Calculated properties

| Crystal | Space group | Theory | Density ρ [g/cm3] | Energy of cohesion [eV atom⁻¹] | Density of states at the Fermi level [per eV per atom] |
|---|---|---|---|---|---|
| YPdSb | P63mc | DFT (r2SCAN) | 7.80 | 4.78 | 0.074 |